First-principles data

We ran r2SCAN+rVV10 with HSE06 band edges on F_i in SrSb2F12 (space group P-1, #2) and found that its transition level above valence band (0/-1) is 4.08 eV and its transition level below conduction band (0/-1) is 3.16 eV.
We ran HSE06 on Mg on Al's site next to a vacancy of O in rhombohedral LaAlO3 (space group R-3c) and found that its net spin moment (charge +2) is 1 μB, its net spin moment (charge +1) is 0 μB, its net spin moment (charge 0) is 1 μB and its net spin moment (charge -1) is 0 μB.